{"compound": "amorphous indium zinc oxide with an atomic In:Zn ratio of 1:2", "system": "H atom (neighbours Zn at 1.61 Å (which has 3 O), Zn at 1.79 Å (4 O); nearest O at 2.53 and 2.61 Å) at interstitial H (charge -1; as H on metal; nearest metals Zn at 1.6 Å, Zn at 1.8 Å, Zn at 2.5 Å, In at 2.9 Å and Zn at 3.3 Å)", "method": "HSE06 on r2SCAN geometries", "remark": "such values missed their lab check, which had only other elements; a learned potential made the glass; usually not the lowest form at this charge", "C_Q(²H) [MHz]": 0.076, "asymmetry parameter η of the electric field gradient tensor": 0.15}
{"compound": "aqueous Si-Si bond oxidation reaction SiH(OH)₂-SiH₃ + H₂SO₅ (cluster model of silicon)", "system": "3 further explicit waters, etchant at 1 mol/L, its parts already together, one-step oxidation", "method": "ωB97M-V/C-PCM//B3LYP-D4", "remark": "this method missed its lab check; the change with temperature is unreliable", "log10 of the Eyring rate constant per bond (s⁻¹) at 80 °C and 1 M preassociated etchant": -0.5, "log10 of the Eyring rate constant per bond (s⁻¹) at 130 °C and 1 M preassociated etchant": -0.1}
{"compound": "amorphous Ga₂O₃", "system": "O atom (bonded to 3 Ga; 2.64 Å from the defect) at interstitial H (charge -1; as H on metal; nearest metals Ga at 1.6 Å, Ga at 2.5 Å, Ga at 3.0 Å, Ga at 3.2 Å and Ga at 3.3 Å)", "method": "HSE06 on r2SCAN geometries", "remark": "such values missed their lab check; a learned potential made the glass; usually not the lowest form at this charge; includes a lasting rearrangement of the glass", "¹⁷O QCC (C_Q) [MHz]": 5.12}
{"compound": "H-covered 4H-SiC(0001)", "system": "reaction SiH4(g) + H* → SiH3* + H2(g) (exchange with a surface group; the molecule's Si atom gives one of its own H atoms to the leaving group, and takes the surface's) at a surface Si atom, 0.98 nm² cell", "method": "transition-state theory on ωB97M-V//r2SCAN+rVV10 with a CCSD(T) cluster correction", "remark": "not checked against measurements", "log10 of the number of barrier crossings per second per free site from the gas at 1 Torr, 1100 °C": -2.3, "log10 of the number of barrier crossings per second per free site from the gas at 1 Torr, 1350 °C": -0.8, "log10 of the number of barrier crossings per second per free site from the gas at 1 Torr, 1600 °C": 0.3}
{"compound": "Ni(tmeda)Cl2 adsorbed on Al/Ni-terminated NiAl(110) precovered with 7.3 CH3 per nm²", "system": "1.64 nm² cell, tmeda: tetramethylethylenediamine", "method": "r2SCAN+rVV10//rev-vdW-DF2", "remark": "the same calculation in rev-vdW-DF2 missed its lab check on clean surfaces; may be bound too weakly, as this method favours another spin", "adsorption energy (negative values indicate binding) [eV]": -0.97, "shift in adsorption energy vs. the clean surface (positive if weaker) [eV]": 0.47}
{"compound": "amorphous InGaZnO_x (In/Ga/Zn molar ratio 5/1/6)", "system": "O atom (bonded to 2 In and 2 Zn at 1.99 to 2.47 Å), defect-free, quenched sample 6", "method": "r2SCAN with semicore states", "remark": "such values missed their lab check; a learned potential made the glass", "¹⁷O QCC (C_Q) [MHz]": 3.16}
{"compound": "Ir(111) (clean surface)", "system": "Ta atom (bonded to 4 N, and to Ir of the surface) of intact adsorbed Ta(NtBu)(NEt2)3, coverage 0.63 per nm²", "method": "r2SCAN ΔSCF on r2SCAN+rVV10 geometries", "remark": "its lab check passed, but had no case like this; its calibration, in a metal, may not carry over; less sure for a transition metal in a compound", "EB(Ta 4f7/2) (EF = 0, calibrated to one experimental line) [eV]": 23.91}
{"compound": "hfacH* → hfac* + H* on Rh(100)", "system": "Hhfac: hexafluoroacetylacetone (enol), hfac: hexafluoroacetylacetonate", "method": "rev-vdW-DF2", "O-H bond length in the transition state (breaking bond) [Å]": 1.36, "transition-state imaginary-mode wavenumber with immobile slab atoms, sign dropped [1/cm]": 1214, "net adsorbate charge at the transition state from Bader analysis [e]": -0.86, "ZPVE correction to the forward barrier height [eV]": -0.20}
{"compound": "amorphous gallium zinc oxide with an atomic Ga:Zn ratio of 2:1", "system": "nearest metal to an H on metal at an O vacancy holding two H (charge +2)", "method": "LAK on r2SCAN geometries", "remark": "such values missed their lab check; a learned potential made the glass; most sites include a lasting rearrangement of the glass", "mean abs(C_Q) of ⁷¹Ga for 7 sites with Ga as that atom [MHz]": 17.9, "lowest gallium-71 quadrupolar coupling magnitude C_Q across 7 sites where the atom is gallium [MHz]": 9.8, "absolute ⁷¹Ga C_Q (highest of 7 sites where that metal is Ga) [MHz]": 25.1, "1σ spread of the ⁷¹Ga NQCC (C_Q, absolute value) across 7 Ga-occupied sites [MHz]": 6.5, "mean absolute value of the quadrupole coupling C_Q of ⁷¹Ga at the 4 sites bonded to 3 O atoms and 1 H atoms [MHz]": 19.4, "mean absolute value of the quadrupole coupling C_Q of ⁷¹Ga at the 3 sites bonded to 4 O atoms and 1 H atoms [MHz]": 16.0}
{"compound": "β-N₄Si₃", "space_group": "P6₃/m, hexagonal", "system": "osmium substituting for silicon (Os_Si), charge +1, spin 1/2, about Cs symmetry, nucleus: Os with 4 N at 1.84 to 1.96 Å, part of the defect and with the most spin", "method": "HSE06", "remark": "transition-metal guests' couplings missed their lab check; much of the isotropic part may be the PAW potential's error; the PAW potential made test molecules' isotropic parts too large; the orbital term is left out, and may be large; the isotropic part lacks core polarization; in a test radical the isotropic part was over 25% off the all-electron value", "smallest-magnitude principal value of the ¹⁸⁹Os hyperfine tensor [MHz]": -185, "principal value of A(¹⁸⁹Os) of intermediate magnitude [MHz]": -214, "strongest principal component of the osmium-189 hyperfine interaction [MHz]": -419}
{"compound": "amorphous gallium zinc oxide with an atomic Ga:Zn ratio of 1:5", "system": "O atom (neighbours Zn at 1.96 Å (which has 4 O), Zn at 1.97 Å (4 O), Zn at 1.97 Å (4 O), Zn at 2.00 Å (4 O)), defect-free, quenched sample 7, rearranged to a lower form, 1 eV broadening, energy scale calibrated to ZnO's measured peak", "method": "r2SCAN with a full core hole", "remark": "such values missed their lab check; a learned potential made the glass", "O K-edge onset energy (σ = 0.25 Mb) [eV]": 532.08, "center of gravity of the O K-edge absorption from 528 to 548 eV [eV]": 538.59, "oxygen K-edge absorption peak energy (1st of 3 peaks) [eV]": 533.9, "O K-edge absorption peak energy (2nd of 3 peaks) [eV]": 537.4, "energy of the 3rd of 3 absorption maxima at the oxygen K edge [eV]": 540.8}
{"compound": "AlGa₃P₄", "space_group": "P4̄3m, cubic", "system": "rhenium substituting for aluminum (Re_Al), an ordered alloy, in the growth that favours it most, with chemical potentials relative to the elements of -0.13 eV for Re and -0.83 eV for Al", "method": "r2SCAN with HSE06 band edges", "remark": "the defect may not keep this charge in a larger cell; not checked against measurements", "defect formation energy at the valence band maximum (q = +3) [eV]": 2.25}